Calculated properties

Within optB88-vdW//rev-vdW-DF2, the reaction Ru(C6H6)(chd)* → Ru(C6H6)* + chd* on Ru(10-15) precovered with 5.9 CO per nm² (1.69 nm² cell, chd: 1,3-cyclohexadiene) (remark: the same calculation in rev-vdW-DF2 missed its lab check on clean surfaces' barriers; the barrier may be too high, as the path starts above the reactants' lowest state; any barrier to entering the layer is left out; DFT didn't follow the whole path) is found to have a transition-state energy relative to the gas-phase reactant of -1.88 eV. Within r²SCAN+rVV10, a substrate-free Hf₀.₅Zr₀.₅O₂ film 8 cation layers thick, cut parallel to the (110) plane of the monoclinic P21/c crystal (layered Hf/Zr ordering, 1 adsorbed HF per face, 38 Å² surface cell) (remark: not checked against measurements; sensitive to the arrangement of H) is found to have an interplanar spacing of cation planes 1 and 2, indexed from the surface with the higher vacuum energy level of 1.392 angstrom, an interplanar spacing of cation planes 2 and 3, indexed from the surface with the higher vacuum energy level of 2.185 angstrom, an interplanar spacing of cation planes 3 and 4, indexed from the surface with the higher vacuum energy level of 1.481 angstrom, an interplanar spacing of cation planes 4 and 5, indexed from the surface with the higher vacuum energy level of 2.139 angstrom, an interplanar spacing of cation planes 5 and 6, indexed from the surface with the higher vacuum energy level of 1.481 angstrom and an interplanar spacing of cation planes 6 and 7, indexed from the surface with the higher vacuum energy level of 2.179 angstrom. Within r²SCAN on HSE06 geometries, the Ga-Sc pair (Ga_Zr–Sc_Zr) in monoclinic zirconium dioxide in P2₁/c, no. 14 (-1 charge state, S = 1/2, symmetry close to C1) (remark: this charge is never the stable one) is found to have a total net spin on gallium atoms of -0.01 electrons, a total net spin on oxygen atoms of 1.04 electrons, a total net spin on scandium atoms of -0.01 electrons and a total net spin on zirconium atoms of -0.02 electrons. The band of the antisymmetric Hf-O stretch of O bonded to two Hf and Mo (mixed with the Hf-O stretch of O bonded to two Hf and Mo; antisymmetric Mo-O stretch of O bonded to two Hf and Mo; the lower in wavenumber of 2 such; one mode per cell) at the reacting site after the step O-H* + O-MoO2Cl* → (O)2MoO2* + HCl (earlier: MoO2Cl2 binds at O-H and loses Cl as HCl) on hydroxylated (001) face of monoclinic-phase HfO₂ with bridge-bonded OH at an areal density of 7.6 nm⁻² (cell area 1.1 nm²) was studied in PBEsol (remark: such values missed their lab check in r2SCAN+rVV10; the product may have lower forms; less sure, as it couples to atoms that were held), where its harmonic vibrational frequency equals 548 cm⁻¹. the pre-reaction complex of the gas-phase protolysis Rh(OH)₂F₄ + H₂O → Rh(OH)₃F₃ + HF (total spin 3/2) was studied in PBE0-D3(BJ)//ωB97X-D3(BJ) (remark: not checked against measurements), where its H_rel (298 K, separated reactants as zero) equals -50.3 kJ/mol. Within PBEsol ΔSCF on r²SCAN+rVV10 geometries, a C atom (bonded to 2 H, O and C) of intact adsorbed EtOH on adsorbate-free Pt (111) facet (surface concentration Γ = 0.94 nm⁻²) is found to have a binding energy of the C 1s photoemission line (zero at the Fermi level, calibrated using one measured line) of 285.64 eV. Within r²SCAN, an additional Cl atom in a-Ti₃₅Al₁₅N₅₀ (averaged over the simulated samples) (remark: not checked against measurements; the glass itself settled at a site, which makes this unsure; the glass itself settled at a saddle, which makes this unsure; a cell of the glass isn't fully settled; the settled glass's own saddles weren't calculated, which makes the barrier unsure; a most stable site has a host atom moved to another place, and a lower one may have been missed; one hop may have a higher saddle; an unconverged hop may be higher; leaves out a cell with no converged saddle; a learned potential made the glass) is found to have a zero-point vibrational correction to E_a for diffusion of 0.00 eV. Within r²SCAN+rVV10, polar orthorhombic (Pca21) HfO2 with Ca on 3.12% of the cation sites, compensating vacancies on 1.56% of the O sites and uncompensated vacancies on 1.56% of the O sites (stress-free, one quasi-random Hf31CaO62 cell) (remark: not checked against measurements) is found to have a tr(ε^S)/3 (static, relative) of 21.0, a mean electronic dielectric constant of 4.83, a static relative permittivity ε_r along the long axis a at constant strain of 18.7, a low-frequency dielectric constant along [010], clamped cell of 22.3 and a static dielectric constant along the polar c axis at fixed strain of 22.0. Within HSE06 on r²SCAN geometries, an O atom (bonded to 2 Ga and 1 Zn; 3.00 Å from the defect) at an O vacancy holding one H (charge +1; as H on metal; the missing O was bonded to 1 In, 2 Ga and 1 Zn; nearest metals Ga at 1.8 Å, Zn at 2.1 Å, Ga at 2.3 Å, In at 2.4 Å and Ga at 3.5 Å) in amorphous In-Ga-Zn-O (In:Ga:Zn = 1:4:1) (remark: such values missed their lab check; a learned potential made the glass) is found to have a ¹⁷O quadrupolar coupling constant C_Q of 3.65 MHz. The reaction O(surface) + 1/2 S2(g) → S(surface) + 1/2 O2(g) on initially bare tetragonal SrTiO3(001), SrO-ended, after replacing 2.5 O per nm² by S (1.21 nm² surface cell) was studied in r²SCAN+rVV10 (remark: not checked against measurements), where its mean ΔE_rxn from zero up to this coverage equals 0.55 eV. Within PBEsol, the band of the Si-O stretch of OH bonded to Si (mixed with the bend of OH bonded to Si; motion of the slab's own bonds; 5 modes per cell) at the reacting site before the step O-H* + Hf(MeCp)2Me(OMe) → O-Hf(MeCp)2(OMe)* + CH4 on α-cristobalite SiO2(101) with 4.9 single silanols per nm² (1.6 nm² cell) (remark: such values missed their lab check in r2SCAN+rVV10) is found to have a harmonic vibrational frequency (intensity-weighted average) of 905 cm⁻¹. Within r²SCAN+rVV10, ferroelectric Pca21-phase Hf₀.₅Zr₀.₅O₂ with uncompensated V_O (1.56% of O sites) ((111) layer under equibiaxial strain of +2%, one Hf₁₆Zr₁₆O₆₃ special quasi-random cell, domain-wall-free switching with interchange of spacer and polar sublayers) (remark: not checked against measurements; another path to the same state is lower) is found to have a polarisation switching barrier of 80.0 meV per formula unit.